r²SCAN predicts that interstitial Ta in wurtzite GaN [P63mc] (charge +3) has an on-site force constant of Ta along the softest direction of 16.8 eV/Å², an intermediate principal on-site spring constant k_mid of tantalum of 31.7 eV/Å² and an on-site force constant of Ta along the stiffest direction of 42.7 eV/Å².